At the r2SCAN+rVV10 level, the cubic LaS(100)/fluorite-type NiSi2(110) interface shows a work of interfacial separation of 1.76 J/m^2, a shortest distance across the interface of 2.83 Å and a contact potential difference (CPD) of -2.69 eV.